Compound  Space group  Case  Functional  Remark  Result
CaPdSn  P31m, #157  copper replacing palladium (next to 6 Ca and 3 Sn), 1-in-9 replacement  r²SCAN  -  density of states within about 0.4 eV of the Fermi level 0.461 states/eV per atom
NaPrS2  Fddd, #70  -  GGA-PBEsol  -  largest spin moment on one atom 1.913 μB
Hf2PtSe4Te2  Cm, #8  -  PET-MAD-S 1.6+D3(BJ) (machine-learned potential)  -  lowest optical phonon at the zone centre (negative if imaginary) 47.47 cm⁻¹
HfO6Sr2Zr  I4/m, #87  -  GGA-PBEsol  -  mean electron effective mass 0.66 electron masses
Au4YZn3  R-3m, #166  zirconium replacing yttrium, 1-in-4 replacement  r2SCAN+SOC  -  density of states within about 0.4 eV of the Fermi level 0.363 states/eV per atom
Pd3Cd  Pm-3m  -  r²SCAN  -  lattice constant a 3.996 Å; density 11.23 g/cm³; mean distance to the nearest neighbour 2.826 Å; mean distance from Pd to its 12 nearest neighbours 2.826 Å
MoS4W  Cm, #8  arsenic replacing sulfur (site 1 of 4), 1-in-24 replacement  r2SCAN+D3(BJ)  -  lattice constant a 12.32 Å; lattice constant b 3.186 Å; lattice constant c 5.516 Å; mean distance from the doped site to its 3 nearest neighbours 2.534 Å; change in volume per atom -0.433 %
NbO10V3  Pm, #6  -  PET-OMAD-S+D3(BJ) (machine-learned potential)  -  elastic Debye temperature 457.3 K
AlMn2Mo  P4/mmm, #123  (110) face, 8.3 Å thick film  vdW-DF-C09  -  work function 4.62 eV
CoIrSi2Sr2  P-4m2, #115  platinum replacing iridium, 1-in-4 replacement  HSE  doubtful: it includes the strain energy of another functional's geometry  substitution energy 0.02 eV
Cd2STe  R3m, #160  (11-20) face, 8.7 Å thick film  r²SCAN  -  mean distance to the nearest neighbour 2.576 Å; distance between the film's outermost nuclei 7.589 Å; shortest distance between two atoms 2.484 Å
B3CsH8  Cmcm, #63  neutral boron vacancy (3-fold site), simulation box of 72 atoms  GGA-PBEsol  -  net spin moment of the cell 1 μB; largest spin moment on one atom 0.071 μB
β-BaF6Zr  -  (110) face, 12.6 Å thick film  HSE03  -  computed band gap 8.25 eV
O2Zn  Pa-3, #205  palladium replacing zinc, 1-in-16 replacement  optPBE-vdW  -  net spin moment of the cell 1.998 μB; largest spin moment on one atom 1.176 μB
Ga2InTe3  Cm, #8  -  r2SCAN+D3(BJ)  -  formation energy -0.42 eV per atom
PtTi  Pnma, #62  (100) face, 10.1 Å thick film  GGA-PBEsol  -  surface energy 2.31 J/m²